| formula | symmetry | functional | cell volume per atom [Å3/atom] |
|---|---|---|---|
| CaVCl5 | C2/c | DFT (PBEsol) | 24.8 |